We ran r2SCAN on monoclinic AgCNS and found that its average Ag nearest-neighbor distance is 2.123 Å.